DFT results

We ran PBEsol on the band of the wag of CH2 bonded to C and N (mixed with the umbrella of CH3 bonded to C; 2 modes per cell) at the reacting site before the step O-H* + (O)2Hf(NEtMe)2* → (O)3Hf(NEtMe)* + HNEtMe (earlier: Hf(NEtMe)4 binds at O-H and loses NEtMe as HNEtMe, then the grafted group loses NEtMe as HNEtMe to another O-H) on amorphous SiO<sub>2</sub> with a surface OH density of 4.1 nm⁻² (1.5 nm² surface cell) (remark: not checked against measurements; one small patch, and a learned potential made the glass) and found that its infrared intensity per cell for polarization perpendicular to the surface is 3.3 km/mol.